Calculated properties

When the opposite-side Se divacancy in free-standing 1T-phase monolayer PtSe$_{2}$ is calculated with r²SCAN+rVV10 (remark: depends on the cell's size; not checked against measurements), the formation energy in the neutral charge state (μ_Se from bulk Se) is 4.58 eV, the formation energy at q = 0 under platinum-rich conditions is 3.52 eV and the formation energy at q = 0 under selenium-rich conditions is 4.58 eV.